Calculated properties

Task: estimate the LAK + Landauer transport result for the twin boundary in TaN (WC-type, twin plane (10-14)) (remark: the same calculation in r2SCAN missed its lab check on pure metals' clean boundaries; a lower structure may exist; sensitive to the cell, as the crystal has few channels; may not be converged).
Answer: specific resistance 348 fΩ m², mean electron reflection probability 86.8 % and Landauer conductance per area 0.002498 ×10¹⁵ S/m²